First-principles data

(100)-oriented Hf2 Zn1 surface in I4/mmm, thickness t = 9.6 Å
functional: r2SCAN
calculated energy band gap: 0.00 eV

(10-10)-oriented Au1 Mg3 Pd2 Sc3 surface in P-62m, thickness t = 18.7 Å
functional: HSE06
calculated energy band gap: 0.00 eV

(001)-oriented Au1 Cu1 Pd3 surface in C2/c, thickness t = 8.9 Å
functional: MS-PBEl
calculated energy band gap: 0.00 eV

K4AgAuBr10 in P4mm
functional: MS1
calculated energy band gap: 0.56 eV

As2 Ga1 In1 in Cmmm
functional: HSE06
calculated energy band gap: 0.79 eV
expt.: Ga0.5In0.5As (alloy, F-43m): band gap = 0.75 eV

H5 Ni1 Sr2 in I4mm
functional: r2SCAN+rVV10
calculated energy band gap: 0.00 eV

(100)-oriented Co1 Cu3 Ti4 surface in I4mm, thickness t = 6.4 Å
functional: r2SCAN+rVV10
calculated energy band gap: 0.00 eV

B1 Pt2 Yb1 in P6222
functional: v2-sregTM
remark: 4f levels left out
calculated energy band gap: 0.00 eV

(11-20)-oriented rocksaline MgMoN2 surface, thickness t = 5.8 Å
functional: HSE06
calculated energy band gap: 0.45 eV

Cu1 Ta1 Zn2 in Cmmm
functional: HSE06
calculated energy band gap: 0.00 eV

(11-20)-oriented O3-NaTiS2 surface, thickness t = 13.9 Å
functional: HSE06
calculated energy band gap: 0.00 eV

(101)-oriented Co1 Ga3 Ni2 surface in P4/mmm, thickness t = 10.7 Å
functional: r2SCAN+rVV10
calculated energy band gap: 0.00 eV